First-principles data

amorphous InGaZnO4 with a low mass density of 5.53 g cm⁻³, O atom (bonded to 2 In and 1 Zn; 3.35 Å from the defect) at interstitial H (charge -1; as H on metal; nearest metals In at 1.9 Å, In at 2.0 Å, In at 3.6 Å, In at 3.7 Å and In at 3.7 Å) by r2SCAN meta-GGA (remark: not checked against measurements; a learned potential made the glass; usually not the lowest form at this charge; without the cell's charged background, about 0.2 eV higher per unit of positive charge; with the core hole its sign may differ) -> initial-state O 1s binding-energy shift (relative to its element's mean in the defect-free film) -0.20 eV, initial-state O 1s binding-energy shift (relative to the same atom without the defect) -0.03 eV
amorphous Al2O3 surface with OH at an areal density of 7.2 nm⁻², N atom (bonded to 2 C and Si) of intact adsorbed SiH2(NMe2)2, areal coverage of 0.90 per square nanometer by HSE06 ΔSCF on r2SCAN+rVV10 geometries (remark: not checked against measurements; one small patch, and a learned potential made the glass; the surface is metastable, as it has a lower form) -> core-level N 1s binding-energy shift (relative to N bonded to 2 C and Si in gaseous SiH2(NMe2)2) 0.37 eV
adsorbed AlCl3 on Mo(321) by optB88-vdW//rev-vdW-DF2 (remark: the same calculation in rev-vdW-DF2 missed its lab check on binding energies; some starts fell apart, so it may be short-lived) -> harmonic free energy of adsorption at 10 Pa (200 °C) -2.16 eV, harmonic free energy of adsorption at 10 Pa (300 °C) -1.90 eV, harmonic free energy of adsorption at 10 Pa (400 °C) -1.65 eV
InF3 surface with (01-12) orientation, reaction InH3* → In vacancy + InH3(g) at a top In atom (originally bonded to 6 F), cell area 1.17 nm² by HSE06-D3(BJ)//r2SCAN+rVV10 (remark: not checked against measurements; a state may be metastable) -> desorption energy of the etch product 3.00 eV